Computed values

With r²SCAN, we obtain for Sn→Ir substitution (Sn in place of Ir) at the Σ3 (111)[1-10] symmetric tilt GB in CsCl-structure IrAl (most stable site, solute coverage of 1 atom per 0.62 nm²) a distance from the Sn solute to the nearest Ir atom of 2.52 Å, a distance from the Sn solute to the nearest Al atom of 2.72 Å, a Bader charge on the Sn solute atom of -0.17 e and a tin solute atomic volume from Voronoi analysis of 17.1 Å³.